Relaxed structures from a DFT study of interstitial Zr at the Frank partial of interstitial type in Si (Fd-3m)

They can include metastable forms and reference structures, such as a clean host or a free molecule. Learned potentials proposed many of the starting structures, and made any amorphous part.

The defect in the dipole's cell (Si624Zr), relaxed in r2SCAN:
625
Lattice="20.0514 -20.3168 -0.0005 20.2121 20.3168 -0.0013 0 0 15.3992" pbc="T T T"
Si 25.353 -12.412 0.021
Si 18.64 -9.769 0.018
Si 14.132 -9.135 0.002
Si 20.887 -9.033 0.039
Si 14.144 -6.749 0.042
Si 18.805 9.023 0.037
Si 25.571 9.261 0.018
Si 21.051 9.78 0.015
Si 14.341 12.388 0.022
Si 25.369 -10.074 0.06
Si 27.657 -9.558 0.105
Si 27.659 -7.184 0.125
Si 20.907 -6.688 0.079
Si 29.936 -6.645 0.148
Si 23.182 -6.023 0.099
Si 16.378 -5.889 0.067
Si 23.218 -3.658 0.139
Si 16.391 -3.512 0.117
Si 11.805 -2.801 0.12
Si 18.67 -2.738 0.129
Si 21.056 2.759 0.124
Si 23.335 3.549 0.126
Si 16.464 3.602 0.138
Si 23.337 5.937 0.065
Si 16.506 5.977 0.099
Si 9.782 6.547 0.132
Si 18.784 6.671 0.077
Si 25.543 6.884 0.076
Si 12.049 7.124 0.119
Si 12.048 9.501 0.104
Si 14.329 10.044 0.059
Si 29.956 -4.276 0.208
Si 25.499 -3.008 0.157
Si 18.721 -0.367 0.192
Si 20.996 0.386 0.203
Si 14.176 2.89 0.166
Si 9.76 4.154 0.176
Si 25.472 -0.63 0.305
Si 14.183 0.473 0.279
Si 11.919 -0.291 0.427
Si 27.787 -0.102 0.497
Si 8.291 -1.326 1.471
Si 31.322 1.351 1.465
Si 6.003 -1.126 1.594
Si 33.62 1.15 1.6
Si 35.829 -1.944 1.745
Si 33.719 -1.114 1.667
Si 5.942 1.133 1.651
Si 3.83 1.956 1.738
Si 37.786 1.98 1.732
Si 22.072 18.361 1.731
Si 19.723 -19.143 1.751
Si 17.548 -15.995 1.835
Si 6.381 -4.742 1.843
Si 8.503 -3.618 1.841
Si 31.151 3.672 1.799
Si 33.284 4.791 1.826
Si 22.122 16.022 1.834
Si 19.923 19.164 1.751
Si 24.112 -16.064 1.87
Si 19.744 -15.207 1.854
Si 26.441 -13.264 1.945
Si 13.077 -13.194 1.862
Si 19.747 -12.877 1.897
Si 15.261 -12.225 1.886
Si 21.982 -12.156 1.919
Si 15.273 -9.866 1.924
Si 10.816 -9.545 1.89
Si 17.501 -9.018 1.947
Si 10.86 -7.17 1.888
Si 33.331 -4.748 1.902
Si 35.621 -4.247 1.871
Si 6.358 4.731 1.899
Si 28.847 7.261 1.883
Si 22.199 9.047 1.946
Si 28.89 9.633 1.893
Si 24.413 9.94 1.938
Si 17.707 12.154 1.919
Si 24.424 12.288 1.894
Si 19.939 12.89 1.896
Si 13.257 13.242 1.949
Si 26.612 13.253 1.868
Si 19.931 15.221 1.854
Si 28.746 -10.467 2.034
Si 22.005 -9.823 1.961
Si 24.282 -9.207 1.986
Si 24.303 -6.847 2.023
Si 17.52 -6.656 1.988
Si 12.984 -6.017 1.971
Si 19.783 -5.889 2.008
Si 12.973 -3.584 2.035
Si 19.818 -3.523 2.05
Si 15.236 -2.732 2.05
Si 24.518 2.751 2.026
Si 19.901 3.534 2.047
Si 26.762 3.674 1.984
Si 19.926 5.899 2.006
Si 26.724 6.105 1.973
Si 13.118 6.194 2.047
Si 22.186 6.682 1.988
Si 15.397 6.82 2.021
Si 8.696 7.475 2.043
Si 15.418 9.182 1.986
Si 17.691 9.818 1.96
Si 10.966 10.401 2.04
Si 31.016 -7.548 2.057
Si 26.587 -6.246 2.051
Si 26.62 -3.845 2.087
Si 22.107 -2.801 2.065
Si 22.142 -0.418 2.124
Si 17.581 0.423 2.124
Si 17.611 2.799 2.065
Si 10.798 3.15 2.135
Si 13.079 3.791 2.082
Si 28.908 -3.249 2.157
Si 15.313 -0.339 2.177
Si 24.412 0.344 2.173
Si 10.879 0.717 2.428
Si 28.843 -0.847 2.511
Si 8.821 -0.06 3.334
Si 30.859 0.079 3.352
Si 5.022 -1.91 3.542
Si 34.616 1.941 3.544
Si 32.528 -1.592 3.591
Si 2.865 -1.148 3.647
Si 36.775 1.174 3.645
Si 7.144 1.599 3.571
Si 20.738 -18.341 3.68
Si 36.826 -1.14 3.668
Si 2.826 1.161 3.663
Si 34.489 4.236 3.743
Si 18.913 18.36 3.681
Si 20.82 -16.001 3.775
Si 23.039 -15.269 3.797
Si 16.449 -15.227 3.762
Si 23.074 -12.957 3.841
Si 16.425 -12.904 3.807
Si 18.639 -12.102 3.825
Si 11.957 -10.216 3.814
Si 7.573 -7.673 3.797
Si 9.71 -6.519 3.803
Si 5.174 -4.196 3.757
Si 9.728 -4.132 3.789
Si 32.245 -3.884 3.82
Si 7.445 3.879 3.82
Si 29.967 4.184 3.772
Si 29.99 6.58 3.794
Si 32.124 7.737 3.792
Si 27.742 10.283 3.817
Si 21.05 12.121 3.826
Si 16.617 12.956 3.841
Si 23.254 12.951 3.811
Si 16.641 15.271 3.797
Si 23.216 15.268 3.768
Si 18.853 16.017 3.774
Si 25.355 -12.408 3.87
Si 25.373 -10.068 3.909
Si 18.647 -9.761 3.867
Si 14.118 -9.155 3.852
Si 20.896 -9.018 3.888
Si 14.137 -6.764 3.892
Si 20.924 -6.667 3.928
Si 23.203 -5.986 3.949
Si 16.372 -5.897 3.917
Si 27.905 2.84 3.933
Si 23.346 3.529 3.95
Si 23.345 5.918 3.909
Si 16.506 5.976 3.949
Si 18.783 6.67 3.928
Si 25.567 6.828 3.891
Si 18.804 9.022 3.888
Si 25.579 9.219 3.854
Si 21.049 9.779 3.868
Si 14.329 10.044 3.91
Si 14.342 12.388 3.873
Si 27.66 -9.548 3.954
Si 27.659 -7.17 3.973
Si 29.928 -6.609 3.992
Si 29.943 -4.221 4.046
Si 23.248 -3.609 3.989
Si 16.388 -3.517 3.967
Si 25.534 -2.906 4.014
Si 11.804 -2.804 3.97
Si 18.667 -2.74 3.978
Si 18.722 -0.368 4.04
Si 20.999 0.376 4.038
Si 21.062 2.75 3.969
Si 14.177 2.889 4.016
Si 16.465 3.6 3.989
Si 9.76 4.153 4.026
Si 9.783 6.545 3.982
Si 12.05 7.119 3.971
Si 12.05 9.493 3.957
Si 25.529 -0.479 4.129
Si 14.182 0.471 4.129
Si 11.919 -0.294 4.277
Si 27.786 0.294 4.281
Si 8.291 -1.327 5.32
Si 31.371 1.357 5.342
Si 6.003 -1.125 5.444
Si 33.721 -1.113 5.522
Si 5.941 1.134 5.502
Si 33.658 1.151 5.461
Si 19.719 -19.141 5.6
Si 35.831 -1.946 5.595
Si 3.828 1.957 5.589
Si 37.781 1.983 5.583
Si 22.07 18.367 5.582
Si 19.92 19.167 5.602
Si 24.113 -16.063 5.719
Si 17.543 -15.992 5.684
Si 19.741 -15.205 5.703
Si 13.076 -13.198 5.714
Si 19.748 -12.875 5.746
Si 15.26 -12.226 5.735
Si 10.811 -9.557 5.738
Si 10.858 -7.179 5.735
Si 6.381 -4.744 5.69
Si 33.332 -4.741 5.747
Si 35.623 -4.248 5.719
Si 8.502 -3.619 5.689
Si 31.18 3.662 5.681
Si 6.359 4.732 5.748
Si 33.298 4.791 5.685
Si 28.843 7.232 5.731
Si 28.889 9.613 5.735
Si 24.426 12.277 5.734
Si 19.937 12.891 5.746
Si 26.61 13.25 5.713
Si 19.93 15.223 5.703
Si 22.117 16.03 5.684
Si 26.442 -13.263 5.794
Si 21.985 -12.152 5.768
Si 15.273 -9.869 5.773
Si 22.009 -9.817 5.81
Si 24.286 -9.197 5.834
Si 17.502 -9.018 5.795
Si 17.521 -6.657 5.837
Si 12.981 -6.023 5.819
Si 26.723 6.066 5.81
Si 22.191 6.67 5.833
Si 22.202 9.037 5.792
Si 15.418 9.182 5.835
Si 17.689 9.818 5.81
Si 24.419 9.923 5.77
Si 17.707 12.154 5.769
Si 13.257 13.247 5.796
Si 28.746 -10.464 5.881
Si 31.013 -7.537 5.892
Si 24.31 -6.834 5.87
Si 26.592 -6.223 5.895
Si 19.784 -5.887 5.856
Si 26.628 -3.814 5.93
Si 12.972 -3.588 5.884
Si 19.819 -3.523 5.898
Si 22.107 -2.795 5.916
Si 15.234 -2.735 5.899
Si 24.485 2.748 5.892
Si 17.614 2.796 5.915
Si 19.906 3.528 5.894
Si 26.74 3.617 5.867
Si 13.08 3.788 5.932
Si 19.929 5.893 5.854
Si 13.119 6.19 5.898
Si 15.397 6.819 5.871
Si 8.697 7.477 5.891
Si 10.964 10.408 5.882
Si 28.905 -3.174 5.987
Si 22.135 -0.417 5.971
Si 15.313 -0.341 6.026
Si 24.399 0.348 6.023
Si 17.582 0.42 5.972
Si 10.798 3.149 5.985
Si 28.813 -0.722 6.286
Si 10.879 0.716 6.277
Si 8.821 -0.06 7.182
Si 30.85 0.086 7.209
Si 5.022 -1.909 7.391
Si 32.519 -1.587 7.441
Si 7.144 1.599 7.42
Si 34.625 1.944 7.413
Si 20.734 -18.341 7.532
Si 2.866 -1.148 7.498
Si 36.824 -1.14 7.52
Si 2.823 1.162 7.514
Si 36.781 1.174 7.503
Si 18.912 18.359 7.533
Si 20.82 -16.001 7.622
Si 23.04 -15.268 7.645
Si 16.451 -15.226 7.617
Si 7.573 -7.675 7.64
Si 9.71 -6.52 7.649
Si 5.174 -4.196 7.604
Si 9.728 -4.133 7.636
Si 29.964 4.185 7.634
Si 34.492 4.237 7.607
Si 29.987 6.58 7.65
Si 32.122 7.736 7.642
Si 23.254 12.951 7.649
Si 16.641 15.271 7.648
Si 23.216 15.268 7.611
Si 18.853 16.017 7.624
Si 23.074 -12.957 7.689
Si 16.425 -12.903 7.656
Si 25.355 -12.407 7.718
Si 18.639 -12.101 7.674
Si 11.956 -10.217 7.664
Si 18.648 -9.761 7.716
Si 14.118 -9.156 7.701
Si 20.897 -9.018 7.737
Si 14.137 -6.765 7.74
Si 32.252 -3.881 7.668
Si 7.445 3.879 7.67
Si 25.566 6.824 7.725
Si 18.804 9.021 7.736
Si 25.58 9.216 7.689
Si 21.049 9.778 7.712
Si 27.742 10.28 7.657
Si 21.05 12.12 7.672
Si 14.341 12.389 7.72
Si 16.617 12.956 7.691
Si 25.373 -10.067 7.755
Si 27.659 -9.547 7.8
Si 27.658 -7.168 7.813
Si 20.923 -6.667 7.777
Si 29.926 -6.604 7.821
Si 23.203 -5.986 7.797
Si 16.372 -5.897 7.765
Si 23.248 -3.61 7.837
Si 16.387 -3.518 7.816
Si 11.804 -2.804 7.819
Si 18.666 -2.741 7.826
Si 21.058 2.749 7.827
Si 27.89 2.853 7.83
Si 23.34 3.527 7.82
Si 16.466 3.6 7.837
Si 23.344 5.916 7.763
Si 16.506 5.975 7.798
Si 9.783 6.546 7.831
Si 18.784 6.669 7.774
Si 12.05 7.12 7.818
Si 12.049 9.496 7.8
Si 14.329 10.045 7.757
Si 29.948 -4.216 7.853
Si 25.535 -2.907 7.864
Si 18.721 -0.369 7.89
Si 20.997 0.374 7.89
Si 14.178 2.888 7.866
Si 9.76 4.153 7.875
Si 25.519 -0.482 7.977
Si 14.182 0.47 7.979
Si 11.919 -0.294 8.126
Si 27.764 0.308 8.124
Si 8.291 -1.326 9.168
Si 31.351 1.369 9.21
Si 6.004 -1.126 9.294
Si 33.64 1.153 9.317
Si 35.821 -1.943 9.445
Si 33.709 -1.112 9.375
Si 5.942 1.133 9.351
Si 3.829 1.957 9.438
Si 37.782 1.98 9.442
Si 22.072 18.361 9.432
Si 19.72 -19.143 9.455
Si 17.551 -15.994 9.533
Si 6.381 -4.742 9.536
Si 8.503 -3.617 9.537
Si 33.29 4.796 9.542
Si 22.122 16.022 9.534
Si 19.923 19.164 9.452
Si 24.111 -16.063 9.568
Si 19.746 -15.206 9.552
Si 26.441 -13.263 9.642
Si 13.079 -13.191 9.565
Si 19.748 -12.876 9.595
Si 15.263 -12.224 9.584
Si 21.984 -12.155 9.617
Si 15.273 -9.866 9.622
Si 10.813 -9.548 9.587
Si 17.502 -9.018 9.643
Si 10.859 -7.172 9.583
Si 33.332 -4.744 9.596
Si 35.622 -4.247 9.568
Si 31.16 3.681 9.557
Si 6.358 4.732 9.597
Si 28.842 7.254 9.581
Si 22.199 9.045 9.639
Si 28.888 9.628 9.58
Si 24.412 9.939 9.599
Si 17.708 12.154 9.618
Si 24.423 12.288 9.572
Si 19.939 12.889 9.595
Si 13.256 13.245 9.643
Si 26.612 13.253 9.556
Si 19.931 15.221 9.553
Si 28.745 -10.465 9.727
Si 22.006 -9.821 9.658
Si 24.284 -9.204 9.682
Si 31.012 -7.539 9.728
Si 24.306 -6.843 9.717
Si 17.52 -6.657 9.685
Si 26.591 -6.24 9.742
Si 12.983 -6.018 9.668
Si 19.782 -5.89 9.704
Si 12.973 -3.585 9.734
Si 19.816 -3.525 9.746
Si 15.235 -2.733 9.748
Si 19.901 3.533 9.744
Si 19.927 5.898 9.702
Si 26.716 6.099 9.652
Si 13.118 6.193 9.746
Si 22.187 6.679 9.679
Si 15.397 6.819 9.719
Si 8.696 7.477 9.739
Si 15.418 9.182 9.684
Si 17.691 9.818 9.659
Si 10.964 10.408 9.724
Si 26.631 -3.837 9.77
Si 28.926 -3.241 9.807
Si 22.104 -2.804 9.764
Si 22.138 -0.422 9.821
Si 17.581 0.422 9.822
Si 24.51 2.741 9.75
Si 17.611 2.798 9.766
Si 10.798 3.15 9.834
Si 26.744 3.674 9.756
Si 13.079 3.79 9.781
Si 15.313 -0.34 9.876
Si 24.407 0.329 9.883
Si 28.875 -0.817 10.033
Si 10.879 0.717 10.126
Si 8.822 -0.061 11.032
Si 30.834 0.079 11.071
Si 5.024 -1.914 11.241
Si 32.506 -1.592 11.294
Si 2.868 -1.151 11.347
Si 7.145 1.599 11.27
Si 34.607 1.939 11.272
Si 20.739 -18.343 11.381
Si 36.823 -1.142 11.368
Si 2.828 1.16 11.363
Si 36.767 1.172 11.356
Si 34.502 4.236 11.45
Si 18.912 18.358 11.381
Si 20.82 -16.003 11.473
Si 23.039 -15.27 11.496
Si 16.459 -15.228 11.462
Si 23.072 -12.96 11.539
Si 16.425 -12.906 11.505
Si 18.637 -12.107 11.523
Si 11.969 -10.186 11.515
Si 7.575 -7.66 11.487
Si 9.713 -6.511 11.497
Si 5.178 -4.2 11.454
Si 9.729 -4.127 11.485
Si 32.253 -3.89 11.52
Si 7.445 3.879 11.519
Si 29.964 4.301 11.504
Si 30.02 6.659 11.5
Si 25.54 6.891 11.54
Si 32.145 7.779 11.493
Si 25.57 9.265 11.524
Si 27.744 10.301 11.501
Si 21.052 12.121 11.523
Si 23.26 12.942 11.503
Si 16.616 12.957 11.54
Si 16.639 15.272 11.497
Si 23.22 15.261 11.464
Si 18.853 16.015 11.474
Si 25.353 -12.411 11.568
Si 25.37 -10.073 11.605
Si 18.64 -9.769 11.565
Si 27.657 -9.557 11.649
Si 14.128 -9.14 11.551
Si 20.887 -9.033 11.587
Si 14.142 -6.753 11.591
Si 20.907 -6.688 11.626
Si 23.182 -6.025 11.647
Si 16.376 -5.891 11.615
Si 23.339 3.541 11.645
Si 23.34 5.932 11.61
Si 16.506 5.977 11.648
Si 18.784 6.671 11.625
Si 18.805 9.023 11.587
Si 12.047 9.501 11.649
Si 21.051 9.78 11.563
Si 14.328 10.044 11.606
Si 14.341 12.387 11.569
Si 27.657 -7.182 11.662
Si 29.93 -6.631 11.665
Si 29.955 -4.256 11.699
Si 23.217 -3.66 11.683
Si 16.39 -3.514 11.667
Si 25.499 -3.012 11.718
Si 11.805 -2.8 11.668
Si 18.669 -2.739 11.675
Si 18.72 -0.368 11.74
Si 20.995 0.384 11.726
Si 21.057 2.757 11.675
Si 14.176 2.89 11.716
Si 27.916 3.084 11.723
Si 16.464 3.602 11.687
Si 9.76 4.154 11.725
Si 9.782 6.547 11.68
Si 12.049 7.123 11.667
Si 25.45 -0.637 11.822
Si 14.183 0.472 11.829
Si 27.811 -0.21 11.95
Si 11.92 -0.291 11.976
Si 8.292 -1.327 13.02
Si 6.004 -1.127 13.144
Si 31.3 1.361 13.065
Si 33.71 -1.115 13.221
Si 5.943 1.132 13.201
Si 33.602 1.148 13.169
Si 19.723 -19.145 13.301
Si 35.822 -1.944 13.292
Si 3.831 1.956 13.288
Si 37.785 1.978 13.286
Si 22.073 18.36 13.281
Si 19.924 19.162 13.301
Si 24.112 -16.064 13.418
Si 17.547 -15.997 13.385
Si 19.743 -15.21 13.403
Si 13.088 -13.183 13.411
Si 19.744 -12.881 13.446
Si 15.269 -12.219 13.434
Si 10.822 -9.52 13.437
Si 10.863 -7.154 13.434
Si 33.332 -4.75 13.448
Si 6.383 -4.746 13.389
Si 35.621 -4.247 13.419
Si 8.505 -3.619 13.389
Si 31.191 3.691 13.372
Si 6.359 4.732 13.448
Si 33.31 4.803 13.379
Si 28.867 7.331 13.428
Si 28.894 9.682 13.433
Si 24.428 12.279 13.433
Si 19.939 12.89 13.445
Si 26.615 13.249 13.412
Si 19.931 15.221 13.403
Si 22.123 16.02 13.384
Si 26.441 -13.263 13.493
Si 21.979 -12.162 13.468
Si 15.277 -9.861 13.472
Si 21.999 -9.831 13.509
Si 24.277 -9.22 13.534
Si 17.505 -9.015 13.494
Si 17.522 -6.652 13.536
Si 12.988 -6.008 13.519
Si 26.661 4.013 13.51
Si 26.678 6.33 13.506
Si 22.187 6.682 13.532
Si 22.202 9.046 13.492
Si 15.417 9.183 13.534
Si 17.69 9.818 13.509
Si 24.422 9.926 13.469
Si 17.707 12.155 13.468
Si 13.257 13.241 13.494
Si 28.745 -10.465 13.58
Si 31.012 -7.537 13.588
Si 24.293 -6.865 13.57
Si 26.579 -6.278 13.597
Si 19.786 -5.887 13.556
Si 26.615 -3.89 13.629
Si 12.975 -3.578 13.584
Si 19.82 -3.518 13.597
Si 22.115 -2.802 13.614
Si 15.238 -2.729 13.599
Si 17.611 2.8 13.615
Si 24.519 2.864 13.596
Si 19.9 3.534 13.594
Si 13.079 3.792 13.631
Si 19.928 5.899 13.554
Si 13.117 6.195 13.596
Si 15.397 6.82 13.57
Si 8.696 7.476 13.591
Si 10.963 10.409 13.579
Si 28.925 -3.379 13.689
Si 22.109 -0.405 13.672
Si 15.315 -0.337 13.726
Si 24.4 0.269 13.732
Si 17.583 0.424 13.673
Si 10.797 3.151 13.685
Zr 26.971 1.269 13.801
Si 10.879 0.717 13.976
Si 28.856 -1.061 14.068
Si 8.822 -0.061 14.883
Si 30.814 0.023 14.903
Si 5.024 -1.913 15.091
Si 32.522 -1.608 15.143
Si 7.145 1.599 15.12
Si 34.614 1.94 15.101
Si 20.74 -18.343 15.23
Si 2.868 -1.151 15.196
Si 36.824 -1.142 15.216
Si 2.828 1.159 15.212
Si 36.772 1.171 15.198
Si 18.912 18.358 15.23
Si 20.82 -16.003 15.324
Si 23.039 -15.271 15.346
Si 16.454 -15.229 15.315
Si 7.575 -7.661 15.348
Si 5.177 -4.2 15.305
Si 9.73 -4.127 15.339
Si 34.497 4.234 15.299
Si 30.006 4.354 15.286
Si 30.035 6.696 15.341
Si 32.158 7.795 15.337
Si 16.639 15.272 15.348
Si 23.22 15.261 15.315
Si 18.853 16.015 15.324
Si 23.072 -12.96 15.39
Si 16.423 -12.907 15.357
Si 18.635 -12.107 15.375
Si 11.974 -10.174 15.362
Si 9.713 -6.512 15.352
Si 32.249 -3.9 15.372
Si 27.939 3.208 15.381
Si 7.445 3.879 15.37
Si 27.745 10.298 15.37
Si 21.052 12.121 15.374
Si 23.26 12.943 15.357
Si 16.616 12.957 15.391
